First-principles data

tetragonal CuAgCoTi (P4mm) by r2SCAN+rVV10 => density of states N(E) averaged over approximately EF ± 0.2 eV 0.859 states/eV per atom, Fermi-surface average of vF 2.395 10⁵ m/s
trigonal HgZn2Mg3S6 (P3m1) by r2SCAN => calculated Eg 1.66 eV
TaMoIr2 (I-4m2) by PBEsol => heat of formation -0.34 eV per atom
LaHf2Zn3In6 (C2/m) by PBEsol => density of states N(E) averaged over approximately EF ± 0.4 eV 0.360 states/eV per atom, G_Hill 46.50 GPa, Young's modulus E in the Hill approximation 117.3 GPa, maximum phonon frequency at Γ (simulation cell) 207.9 cm-1, Voigt-Reuss-Hill Poisson ratio ν_VRH 0.261, aggregate compressional wave velocity VP 3.957 km/s
orthorhombic In3PSb2 (Pmm2) by PBEsol => lowest optical phonon frequency at Γ (imaginary shown as negative) 32.39 cm-1, average lattice thermal conductivity at 300 K 7.001 W/(m·K), average lattice thermal conductivity of the isotopically pure crystal at 300 K 7.021 W/(m·K)
tetragonal AuCu2AsSe4 (I-42m) by HSE06 => mean atomic volume 22.8 Å^3/atom
Al4BP5 (R3m) by PET-OMAD-S (machine-learned potential) (remark: without LO-TO splitting) => maximum zone-center phonon frequency (no LO-TO splitting) 699 cm-1
monoclinic AlGaSe3 (Cc) by PBEsol => heat of formation -0.68 eV per atom